First-principles data

When Ga2BiP (space group I-42d) is calculated with r2SCAN+rVV10, the magnetic moment per atom is 0.0 μB per atom.